| compound | symmetry | system | functional | remark | result |
|---|---|---|---|---|---|
| intermetallic ScAl | Pm3̄m, No. 221 | Au_Al center | RPBE on r2SCAN geometries | not checked against measurements | Au impurity formation energy, referenced to bulk Au and bulk Al -0.48 eV |
| an extra La atom in amorphous Cu50Zr50 | - | relaxed from the largest voids, mean over sites | RPBE on r2SCAN geometries | not checked against measurements; a learned potential made the glass | E_sol vs. bulk La 1.18 eV; saddle-point solution energy of the lowest-barrier hop vs. bulk La 2.52 eV |
| V₂AlC (vanadium aluminum carbide) | P6₃/mmc, No. 194 | Re_V center | RPBE on r2SCAN geometries | not checked against measurements | Re impurity formation energy, referenced to bulk Re and bulk V 0.92 eV |
| TiSi₂ (titanium silicide) | Cmcm, No. 63 | Sb_Si center, most favorable crystallographically distinct site | RPBE on r2SCAN geometries | not checked against measurements | Sb impurity formation energy, referenced to bulk Sb and bulk Si 1.63 eV |
| Ni2Al3 | P-3m1 | Cl trapped at a vacancy of Ni, Cl next to 4 Al, including the vacancy's formation, Cl taken from HCl with release of H2, removed Ni referred to the pure element | RPBE on rescaled r2SCAN geometries | not checked against measurements | solution energy E_sol excluding zero-point energy 3.60 eV; solution energy E_sol with r²SCAN ZPE 3.59 eV |
| a-SiOC with 9% C and no H, with a single Y interstitial | - | charge state 0, averaged over the lowest-energy site in each cell | HSE06 on r2SCAN geometries | not checked against measurements; the glass is a bond-switching model | solution energy relative to an isolated Y atom -4.38 eV |
| WN | Pm-3m | interstitial Pt | optB86b-vdW on r2SCAN geometries | not checked against measurements; it pushes an atom of W off its site | E_sol(Pt) vs. bulk Pt 3.66 eV |
| glassy GeSe | - | one H2O molecule, lowest-energy interstitial site of one cell, centre 1.11 Å from the nearest pristine host atom, shortest contact with the host O···Ge 2.00 Å | r2SCAN+rVV10 | not checked against measurements; a learned potential made the glass | E(host + dissolved gas) − E(host) − E(free gas) -0.49 eV; ΔZPE of dissolution 0.07 eV |
| intermetallic TiAl₃ | I4/mmm, No. 139 | Iᵢ center, most stable configuration, I on the site of a displaced Al atom, 4 Ti and 8 Al neighboring I, host Al left off lattice positions, relative to I2 gas | PBEsol on rescaled r2SCAN geometries | not checked against measurements; the lowest interstitial has a host atom off its site, which may take a high barrier to reach; a lower, broken-up form of the interstitial isn't counted | solution energy E_sol excluding zero-point energy 4.53 eV; solution energy E_sol with r²SCAN ZPE 4.55 eV |
| Ni3Si | Pm-3m | Fe on Si's site | r2SCAN | not checked against measurements | Fe impurity formation energy, referenced to bulk Fe and bulk Si 1.64 eV |
| Ti5Si3 | P63/mcm | interstitial He, most stable site, He next to 3 Ti, He taken from He gas | PBEsol on rescaled r2SCAN geometries | not checked against measurements | solution energy E_sol excluding zero-point energy 2.08 eV; solution energy E_sol with r²SCAN ZPE 2.16 eV |
| methylated silica glass (SiCOH) with equal numbers of methyl groups and Si atoms (simulation cell Si₂₂C₂₂O₃₃H₆₆) | - | one NO molecule, lowest-energy interstitial site of one cell, centre 2.72 Å from the nearest pristine host atom, shortest contact with the host O···H 2.57 Å | rev-vdW-DF2 on r2SCAN+rVV10 geometries | not checked against measurements; the glass is a bond-switching model; the search can miss sites where the gas takes an electron or reacts | E(host + dissolved gas) − E(host) − E(free gas) -0.25 eV |
| Rh interstitial in a-GeSe | - | charge state -1, EF at midgap, averaged over the lowest-energy site of each cell | r2SCAN+rVV10 on r2SCAN geometries | not checked against measurements; a learned potential made the glass; charge or spin leaves the guest in some cells | E_sol vs. bulk Rh -0.85 eV; solution energy relative to an isolated Rh atom -6.64 eV |
| Co interstitial in a-GeSe | - | charge state +2, EF at midgap, averaged over the lowest-energy site of each cell | PBEsol on r2SCAN geometries | not checked against measurements; a learned potential made the glass | E_sol vs. bulk Co 0.06 eV; solution energy relative to an isolated Co atom -5.76 eV |
| W₂N (tungsten nitride) | I4₁/amd, No. 141 | Ca_W center | r2SCAN | not checked against measurements; the host's order may not be its lowest; the ideal crystal is unstable in this method | Ca impurity formation energy, referenced to bulk Ca and bulk W -0.56 eV |
| Ta | Im-3m | Rh on Ta's site | RPBE on r2SCAN geometries | not checked against measurements | E_sol(Rh) vs. bulk Rh -1.31 eV |
| extra cobalt atom in CH₂-bridged organosilicate glass (SiCOH) with a CH₂ bridge fraction of 0.25 | - | charge state -1, EF at midgap, averaged over the lowest-energy site of each cell | r2SCAN+rVV10 on r2SCAN geometries | not checked against measurements; the glass is a bond-switching model | E_sol vs. bulk Co 4.26 eV; solution energy relative to an isolated Co atom -0.63 eV |
| glassy TiSi₂O₆ | - | one Xe atom, lowest-energy interstitial site of one cell, centre 3.02 Å from the nearest pristine host atom, shortest contact with the host Xe···O 3.22 Å | r2SCAN+rVV10 | not checked against measurements; a learned potential made the glass | E(host + dissolved gas) − E(host) − E(free gas) -0.20 eV; ΔZPE of dissolution 0.01 eV |
| hydrogenated amorphous silicon (a-Si:H) containing 10% hydrogen (H₁₂Si₁₀₈ supercell) | - | one Kr atom, lowest-energy interstitial site of one cell, centre 2.57 Å from the nearest pristine host atom, shortest contact with the host Kr···H 2.68 Å | r2SCAN on r2SCAN+rVV10 geometries | not checked against measurements; a learned potential made the glass | E(host + dissolved gas) − E(host) − E(free gas) 0.05 eV |
| TaN (tantalum nitride) | P6̄2m, No. 189 | Pdᵢ center | RPBE on r2SCAN geometries | not checked against measurements; may not be converged with the cell's size; it pushes an atom of N off its site | E_sol(Pd) vs. bulk Pd 7.35 eV |
| ZrSi₂ (zirconium silicide) | Cmcm, No. 63 | Rh_Zr center | r2SCAN | not checked against measurements | Rh impurity formation energy, referenced to bulk Rh and bulk Zr 2.07 eV |
| W interstitial in a-Si₃N₄ | - | charge state 0, averaged over the lowest-energy site in each cell | PBEsol on r2SCAN geometries | not checked against measurements; a learned potential made the glass; the guest binds to a flaw of the glass in some cells; the glass settled further in some cells | E_sol vs. bulk W 3.08 eV; solution energy relative to an isolated W atom -6.07 eV |
| Co interstitial in a-Ga₂O₃ | - | charge state +2, EF at midgap, averaged over the lowest-energy site of each cell | r2SCAN | not checked against measurements; a learned potential made the glass | E_sol vs. bulk Co -1.47 eV; solution energy relative to an isolated Co atom -6.09 eV |
| Ti3SiC2 | P63/mmc | K on Ti's site, the lowest of the inequivalent sites | RPBE on r2SCAN geometries | not checked against measurements | K impurity formation energy, referenced to bulk K and bulk Ti 6.09 eV |
| niobium interstitial in hydrogenated SiCN glass, 39 at.% hydrogen | - | charge state +2, EF at midgap, averaged over the lowest-energy site of each cell | r2SCAN+rVV10 on r2SCAN geometries | not checked against measurements; the glass is a bond-switching model; the glass settled further in some cells | E_sol vs. bulk Nb 3.85 eV; solution energy relative to an isolated Nb atom -2.91 eV |
| La interstitial in a-La₂Si₂O₇ | - | charge state +1, EF at midgap, averaged over the lowest-energy site of each cell | PBEsol on r2SCAN geometries | not checked against measurements; a learned potential made the glass | E_sol vs. bulk La -2.26 eV; solution energy relative to an isolated La atom -7.01 eV |
| Ta₅N₆ (tantalum nitride) | P6₃/mcm, No. 193 | Be_N center | PBEsol on r2SCAN geometries | not checked against measurements | solution energy of Be relative to bulk Be and N₂ 3.26 eV |
| ZrC (zirconium carbide) | Fm3̄m, No. 225 | Sb_C center, rich limits from the elemental reference phases or the onset of spontaneous vacancy formation, neglecting secondary compound phases | PBEsol on r2SCAN geometries | not checked against measurements | solution energy of Sb under Zr-rich conditions, relative to bulk Sb 3.97 eV; solution energy of Sb under C-rich conditions, relative to bulk Sb 4.94 eV |
| Ag interstitial in a-Al₂O₃ | - | charge state 0, averaged over the lowest-energy site in each cell | PBEsol on r2SCAN geometries | not checked against measurements; a learned potential made the glass; the glass settled further in some cells | E_sol vs. bulk Ag 2.58 eV; solution energy relative to an isolated Ag atom -0.50 eV |
| intermetallic PtAl₂ | Fm3̄m, No. 225 | Bᵢ center, most stable site, B takes a site of Pt and pushes that atom out, B next to 8 Al, host Pt displaced off the lattice sites, B taken from α-rhombohedral B | r2SCAN+rVV10 on rescaled r2SCAN geometries | not checked against measurements; the lowest interstitial has a host atom off its site, which may take a high barrier to reach; in the undisturbed crystal it would dissolve less, bind to vacancies much more strongly and perhaps move faster | solution energy E_sol excluding zero-point energy 1.36 eV |
| MoN (molybdenum nitride) | Pnma, No. 62 | Pt_N center | optB86b-vdW on r2SCAN geometries | not checked against measurements; the perfect host can distort, which makes this less sure | solution energy of Pt relative to bulk Pt and N₂ 5.93 eV |
| Ti interstitial in a-Al₂O₃ | - | charge state 0, averaged over the lowest-energy site in each cell | r2SCAN | not checked against measurements; a learned potential made the glass; charge or spin leaves the guest in some cells | E_sol vs. bulk Ti 2.01 eV; solution energy relative to an isolated Ti atom -2.64 eV |